DFT results

At the optB88-vdW//rev-vdW-DF2 level, the SiCl-covered Si-terminated C49-TiSi2(021) surface (cell axes a < c < b) (1.36 nm² cell) (remark: not checked against measurements) shows an E_f/adsorbate (mean) at 0.7 per nm², gas references SiH4, HCl and H2 of -1.42 eV, an E_f/adsorbate (mean) at 3.7 per nm², gas references SiH4, HCl and H2 of -1.27 eV, an E_f/adsorbate (mean) at 7.4 per nm², gas references SiH4, HCl and H2 of -1.25 eV, an E_f/adsorbate (mean) at 8.8 per nm², gas references SiH4, HCl and H2 of -1.06 eV and an E_f/adsorbate (mean) at 11.1 per nm², gas references SiH4, HCl and H2 of -0.90 eV. According to RPBE//rev-vdW-DF2, the CH3O adlayer on the Mo/N-terminated β-Mo2N(001) surface (1.08 nm² cell) (remark: not checked against measurements; the surface itself rearranges; a forced packing, past saturation) has an E_f/adsorbate (mean) at 12.0 per nm², gas references CH4, H2O and H2 of 1.84 eV and an E_f/adsorbate (mean) at 13.0 per nm², gas references CH4, H2O and H2 of 2.22 eV. According to RPBE//rev-vdW-DF2, BH/Mo(111) (1.2 nm² cell) has an average formation energy per adsorbate with respect to BH3 and H2 gases, 20.0 adsorbates/nm² of -1.44 eV and an average formation energy per adsorbate with respect to BH3 and H2 gases, 22.5 adsorbates/nm² of -1.32 eV. According to r²SCAN+rVV10//rev-vdW-DF2, atomic C adlayer on Co/Si-terminated CoSi2(110) (1.21 nm² cell) (remark: not checked against measurements; the surface itself rearranges; may be far too high, as forms that rebuild the surface were set aside) has an average formation energy per adsorbate with respect to CH4 and H2 gases, 7.4 adsorbates/nm² of 2.62 eV and an average formation energy per adsorbate with respect to CH4 and H2 gases, 8.2 adsorbates/nm² of 2.64 eV. According to RPBE//rev-vdW-DF2, an atomic N adlayer on Si-terminated hexagonal MoSi2(10-11) (1.07 nm² cell) (remark: not checked against measurements; the surface itself rearranges; a forced packing, past saturation) has an average formation energy per adsorbed species at 15.0 per square nanometre, relative to N2 in the gas phase of -0.18 eV. At the optB88-vdW//rev-vdW-DF2 level, O/Ru(0001) adlayer system with atomic O (1.02 nm² cell) shows an average formation energy per adsorbed species at 1.0 per square nanometre, relative to O2 in the gas phase of -3.07 eV, an average formation energy per adsorbed species at 3.9 per square nanometre, relative to O2 in the gas phase of -3.04 eV, an average formation energy per adsorbed species at 5.9 per square nanometre, relative to O2 in the gas phase of -2.87 eV, an average formation energy per adsorbed species at 7.9 per square nanometre, relative to O2 in the gas phase of -2.75 eV, an average formation energy per adsorbed species at 9.8 per square nanometre, relative to O2 in the gas phase of -2.62 eV and an average formation energy per adsorbed species at 11.8 per square nanometre, relative to O2 in the gas phase of -2.52 eV. At the RPBE//rev-vdW-DF2 level, Al3Sc(111) slab with Al/Sc termination and a CH3CH(CH2)CH3 adsorbate layer (1.16 nm² cell) (remark: not checked against measurements) shows an average formation energy per adsorbate with respect to CH4 and H2 gases, 0.9 adsorbates/nm² of 3.38 eV, an average formation energy per adsorbate with respect to CH4 and H2 gases, 1.7 adsorbates/nm² of 3.29 eV, an average formation energy per adsorbate with respect to CH4 and H2 gases, 2.6 adsorbates/nm² of 3.37 eV, an average formation energy per adsorbate with respect to CH4 and H2 gases, 3.4 adsorbates/nm² of 3.40 eV, an average formation energy per adsorbate with respect to CH4 and H2 gases, 4.3 adsorbates/nm² of 3.81 eV and an average formation energy per adsorbate with respect to CH4 and H2 gases, 5.2 adsorbates/nm² of 4.22 eV. At the rev-vdW-DF2 level, an adlayer of NH on Si-terminated NbSi2(10-12) (1.53 nm² cell) (remark: not checked against measurements; the surface itself rearranges) shows an average formation energy per adsorbate with respect to NH3 and H2 gases, 16.3 adsorbates/nm² of -0.38 eV and an average formation energy per adsorbate with respect to NH3 and H2 gases, 17.6 adsorbates/nm² of -0.26 eV. According to RPBE//rev-vdW-DF2, adsorbed layer of Br atoms on Al-terminated Al3Ti(110) (1.4 nm² cell) (remark: not checked against measurements; lies above a mixture of thinner and denser layers in rev-vdW-DF2) has an average formation energy per adsorbed species at 5.7 per square nanometre, relative to Br2 in the gas phase of -1.55 eV. At the rev-vdW-DF2 level, OH/Ir(111) (1.03 nm² cell) (remark: at best metastable in rev-vdW-DF2; lies above a mixture of thinner and denser layers in rev-vdW-DF2) shows an average formation energy per adsorbate with respect to H2O and H2 gases, 3.9 adsorbates/nm² of 0.01 eV and an average formation energy per adsorbate with respect to H2O and H2 gases, 9.7 adsorbates/nm² of -0.02 eV. According to rev-vdW-DF2, a SiH overlayer on the Si-terminated (011) face of PtSi (b < a < c axis setting) (1.58 nm² cell) (remark: not checked against measurements) has an average formation energy per adsorbate with respect to SiH4 and H2 gases, 0.6 adsorbates/nm² of -0.28 eV, an average formation energy per adsorbate with respect to SiH4 and H2 gases, 2.5 adsorbates/nm² of -0.47 eV, an average formation energy per adsorbate with respect to SiH4 and H2 gases, 5.1 adsorbates/nm² of -0.44 eV, an average formation energy per adsorbate with respect to SiH4 and H2 gases, 7.6 adsorbates/nm² of -0.46 eV, an average formation energy per adsorbate with respect to SiH4 and H2 gases, 10.1 adsorbates/nm² of -0.45 eV and an average formation energy per adsorbate with respect to SiH4 and H2 gases, 11.4 adsorbates/nm² of -0.37 eV. According to r²SCAN+rVV10//rev-vdW-DF2, an adlayer of RuCp on Ru/Si-terminated CsCl-type RuSi(110) (1.7 nm² cell) (remark: not checked against measurements; may be too high, as it was run without spin) has a mean formation energy per adsorbate at 0.6 per nm², against Ru(s), CH4(g) and H2(g) of 5.87 eV, a mean formation energy per adsorbate at 1.2 per nm², against Ru(s), CH4(g) and H2(g) of 5.89 eV, a mean formation energy per adsorbate at 1.8 per nm², against Ru(s), CH4(g) and H2(g) of 5.90 eV, a mean formation energy per adsorbate at 2.4 per nm², against Ru(s), CH4(g) and H2(g) of 5.96 eV, a mean formation energy per adsorbate at 2.9 per nm², against Ru(s), CH4(g) and H2(g) of 6.03 eV and a mean formation energy per adsorbate at 3.5 per nm², against Ru(s), CH4(g) and H2(g) of 6.12 eV. According to r²SCAN+rVV10//rev-vdW-DF2, atomic P adlayer on Ni/Si-terminated NiSi(111) (1.16 nm² cell) (remark: not checked against measurements) has an average formation energy per adsorbate with respect to PH3 and H2 gases, 13.8 adsorbates/nm² of -0.43 eV and an average formation energy per adsorbate with respect to PH3 and H2 gases, 15.5 adsorbates/nm² of -0.22 eV. According to r²SCAN+rVV10//rev-vdW-DF2, Ti5Si3(0001) slab with Si/Ti termination and a NH adsorbate layer (1.44 nm² cell) (remark: not checked against measurements; the surface itself rearranges; run without spin, with rev-vdW-DF2's change with spin added; the program warned about an electronic state) has an average formation energy per adsorbate with respect to NH3 and H2 gases, 12.5 adsorbates/nm² of -0.70 eV and an average formation energy per adsorbate with respect to NH3 and H2 gases, 14.6 adsorbates/nm² of -0.60 eV. At the optB88-vdW//rev-vdW-DF2 level, adsorbed layer of Ta atoms on Si-terminated TaSi2(10-12) (1.53 nm² cell) (remark: not checked against measurements; the surface itself rearranges; lies above a mixture of thinner and denser layers in rev-vdW-DF2) shows an average formation energy per adsorbate with respect to solid Ta, 3.9 adsorbates/nm² of 0.52 eV. According to rev-vdW-DF2, an adlayer of CH3O on Al-terminated RuAl(100) (1.07 nm² cell) (remark: not checked against measurements; the surface itself rearranges) has an E_f/adsorbate (mean) at 9.3 per nm², gas references CH4, H2O and H2 of -0.14 eV. At the r²SCAN+rVV10//rev-vdW-DF2 level, an adlayer of atomic Rh on Rh(111) (1.01 nm² cell) (remark: not checked against measurements; the slab's lower magnetic state isn't used) shows an average formation energy per adsorbate with respect to solid Rh, 1.0 adsorbates/nm² of 1.62 eV and an average formation energy per adsorbate with respect to solid Rh, 15.9 adsorbates/nm² of 0.00 eV.